Computed values

Formula & Space group & Functional & Density of electronic states g(E) within roughly 0.2 eV on either side of the Fermi level [states/eV per atom] \\
\hline
Au$_{7}$Ga & Fm$\bar{3}$m, no. 225 & HSEsol & 0.232 \\